First-principles data

VNbSe4 (Cmmm), (100) surface, 4.3 Å film by LDA -> density of states within about 0.2 eV of the Fermi level 1.026 states/eV per atom, largest spin moment on one atom 0.004 μB
PtCuAl4 (P4/mmm), (101) surface, 6.7 Å film by r²SCAN -> density of states within about 0.2 eV of the Fermi level 0.315 states/eV per atom
(11-20)-oriented hexagonal ordered Hf₀.₅Zr₀.₅N surface (P-6m2), 7.9-Å-thick slab by PBEsol -> density of states within about 0.2 eV of the Fermi level 0.550 states/eV per atom
HfTiS2Se2 (Pm) by LDA (remark: doubtful) -> density of states within about 0.2 eV of the Fermi level 0.151 states/eV per atom
HfTaC2 (P4/mmm), (110) surface, 4.6 Å film by PBE -> density of states within about 0.2 eV of the Fermi level 0.280 states/eV per atom
rhombohedral Ti₃N₂ (R-3c) by BLYP -> density of states within about 0.2 eV of the Fermi level 0.455 states/eV per atom
(100)-oriented tetragonal Ag₂Y surface (I4/mmm), 7.3-Å-thick slab by PBE -> density of states within about 0.2 eV of the Fermi level 0.667 states/eV per atom
(11-20)-oriented rhombohedral Al₄CuRu surface (R-3m), 8.1-Å-thick slab by PBEsol -> density of states within about 0.2 eV of the Fermi level 0.475 states/eV per atom
(100)-oriented monoclinic CuNiCo surface (C2/m), 12.2-Å-thick slab by PBE -> density of states within about 0.2 eV of the Fermi level 1.061 states/eV per atom, spin polarisation near the Fermi level -66.81 %, largest spin moment on one atom 1.722 μB
tetragonal NiCo₂Si₆ (I4/mmm) by PBE -> density of states within about 0.2 eV of the Fermi level 0.254 states/eV per atom
hexagonal MoPI (P6₃mc) by LDA (VWN) -> density of states within about 0.2 eV of the Fermi level 0.296 states/eV per atom
Si₃C, (11-20) film, ~8 Å thick, outermost Si replaced by Sn by r²SCAN -> density of states within about 0.2 eV of the Fermi level 0.285 states/eV per atom
(100)-oriented monoclinic NiRuGe₂ surface (P2₁), 14.1-Å-thick slab by PBE -> density of states within about 0.2 eV of the Fermi level 0.481 states/eV per atom
PtGe4 (P4/nbm), (001) surface, 9.7 Å film by PBEsol -> density of states within about 0.2 eV of the Fermi level 0.355 states/eV per atom
PdIn2 (I4/mmm), (010) surface, 9.1 Å film by WC (remark: doubtful) -> density of states within about 0.2 eV of the Fermi level 0.479 states/eV per atom
(110)-oriented tetragonal ordered Zr₀.₅Ti₀.₅N surface (P4/mmm), 6.6-Å-thick slab by LDA (VWN) -> density of states within about 0.2 eV of the Fermi level 0.436 states/eV per atom
tetragonal GaMnNi₂ (I4/mmm) by PBE -> density of states within about 0.2 eV of the Fermi level 0.459 states/eV per atom, mean Fermi velocity 4.612 10⁵ m/s, spin polarisation near the Fermi level 5.42 %, largest spin moment on one atom 3.219 μB; vs observed: GaMnNi2 (L2_1 austenite, Fm-3m): ordered moment = 3.84 μB (for Mn, neutron diffraction)
(100)-oriented monoclinic PdCo₆ surface (C2/m), 3.9-Å-thick slab by PBEsol -> density of states within about 0.2 eV of the Fermi level 1.325 states/eV per atom, spin polarisation near the Fermi level -79.56 %, largest spin moment on one atom 1.986 μB
PdAu (R-3m), (11-20) surface, 5.6 Å film by PBE (remark: doubtful) -> density of states within about 0.2 eV of the Fermi level 0.960 states/eV per atom
orthorhombic PtSi (Pnma), (100) surface, 5.6 Å film by PBE -> density of states within about 0.2 eV of the Fermi level 0.554 states/eV per atom
rock-salt LaAs (Fm-3m), (110) surface, 10.9 Å film by r2SCAN+D3(BJ) -> density of states within about 0.2 eV of the Fermi level 0.260 states/eV per atom
Ni3Ga (Pm-3m), (111) surface, 4.1 Å film by WC -> density of states within about 0.2 eV of the Fermi level 1.242 states/eV per atom, spin polarisation near the Fermi level -58.99 %, largest spin moment on one atom 0.406 μB
SiAl2 (P-3m1), (10-10) surface, 17.2 Å film by PBE+D3 -> density of states within about 0.2 eV of the Fermi level 0.381 states/eV per atom
(10-10)-oriented trigonal V₂ZrN₃ surface (P-3m1), 10.4-Å-thick slab by PBE -> density of states within about 0.2 eV of the Fermi level 0.597 states/eV per atom
trigonal NbSSe (P-3m1), sheet, 4-layer-thick film by PBEsol -> density of states within about 0.2 eV of the Fermi level 0.858 states/eV per atom
(010)-oriented orthorhombic IrTiSi₂ surface (Pmc2₁), 13.9-Å-thick slab by optB88-vdW -> density of states within about 0.2 eV of the Fermi level 0.635 states/eV per atom
(010)-oriented monoclinic Zr₅HfN₆ surface (C2/m), 9.6-Å-thick slab by r²SCAN -> density of states within about 0.2 eV of the Fermi level 0.326 states/eV per atom
(010)-oriented orthorhombic Nb₂GeS surface (Imm2), 5.2-Å-thick slab by PBEsol -> density of states within about 0.2 eV of the Fermi level 0.781 states/eV per atom
(110)-oriented tetragonal NiRu surface (P4/mmm), 10.9-Å-thick slab by r²SCAN -> density of states within about 0.2 eV of the Fermi level 1.384 states/eV per atom
(11-20)-oriented trigonal AlB₂P₂As surface (P3m1), 5.0-Å-thick slab by PBEsol -> density of states within about 0.2 eV of the Fermi level 0.384 states/eV per atom
hexagonal BaGe₃ (P6₃/mmc) by r2SCAN+D3(BJ) (remark: doubtful) -> density of states within about 0.2 eV of the Fermi level 0.267 states/eV per atom
(100)-oriented tetragonal MnLiAs surface (P4/nmm), 7.6-Å-thick slab by PBE (remark: not the ground state) -> density of states within about 0.2 eV of the Fermi level 0.501 states/eV per atom, spin polarisation near the Fermi level -0.60 %, largest spin moment on one atom 2.947 μB